Simulation summary

SnSCNF [Pnma], 119Sn Mössbauer spectrum by r2SCAN+rVV10 → isomer shift at Sn nuclei (CaSnO3 or SnO2 standard) 3.70 mm/s, nuclear quadrupole splitting of Sn 1.67 mm/s, V_zz(Sn) -20.0 ×10²¹ V/m², tin electric field gradient (EFG) asymmetry parameter 0.25
Bi2Pd2Sr [P4/nmm] by r2SCAN+rVV10 → mean Bader basin volume V_Bader of Sr 20.6 Å³, mean Bader basin volume V_Bader of Pd 23.8 Å³, mean Bader basin volume V_Bader of Bi 28.8 Å³